Simulation summary

Task: estimate the G₀W₀@r2SCAN result for Ba3W2O9 (space group R-3c).
Answer: theoretical smallest vertical QP gap minus fundamental QP gap (G₀W₀ without e–h interaction) 0.04 eV

Task: estimate the G₀W₀@r2SCAN result for ZnGeO3 (space group Pnma).
Answer: theoretical smallest vertical QP gap minus fundamental QP gap (G₀W₀ without e–h interaction) 0.00 eV